Simulation summary

compound & system & method & remark & log10 k_fwd (k_fwd in s⁻¹, adsorbed reactant) at 250 °C \\
\hline
clean (001) surface of C54-type TiSi₂ & reaction HfCpCl3 → HfCl3* + C5H5* (HfCpCl3 = trichloro(cyclopentadienyl)hafnium), 1.57 nm² surface unit cell, gas-phase pressure of 10 Pa & transition-state theory on optB88-vdW//r2SCAN+rVV10 & r2SCAN+rVV10 missed its lab check on sticking probabilities; a higher saddle may lie on the way; includes a rearrangement of the surface; other bonds change too; the slab has a lower form; with estimated vibrations & 9.1 \\